{"formula": "ordered AlSb0.6As0.4", "sg": "Cm", "case": "under biaxial strain of +2.25% in the (001) plane", "xc": "DFT (PBEsol)", "mean atomic volume [A^3/atom]": 27.2}